## gas-phase reaction Ru(C2H5)Cp(CO)2 + Si(NH2)(OSiH3)3 → Ru(NHSi(OSiH3)3)Cp(CO)2 + C2H6, second reactant: a molecular model of an amino group on oxide; surface modeled: silicon oxynitride
PW6B95-D3(BJ)//ωB97X-D3(BJ) results
remark: not checked against measurements
enthalpy of the singlet transition state for step 1 of 3 relative to the separated reactants at 298 K: 196.6 kJ mol⁻¹